At the PET-OMat-S+D3(BJ) (machine-learned potential) level, Na$_{3}$VSSe$_{3}$ (R3m, #160) shows a volume of 40.8 Å³ per atom.
According to DFT-PBEsol, MgCdSeTe (R3m) (-2% biaxial strain in the (10-10) plane) has a volume of 29.6 Å³ per atom.